Simulation summary

compound, space group, system, method, remark, result
hexagonal CdTe, P6₂22, interstitial H atom, a hydrogen-like model (on r²SCAN+rVV10's band mass), a hydrogen-like estimate, "min(E_T − E_V, E_C − E_T) for the deepest defect level 0.00 eV; donor depth below E_c 0.00 eV"
tetragonal Sr₂HfO₄, P4₂/ncm, Na-on-Sr substitution, "r²SCAN, against HSE06's band edges", -, "min(E_T − E_V, E_C − E_T) for the deepest defect level 1.13 eV; acceptor energy level E_A measured from the top of the valence band 1.13 eV"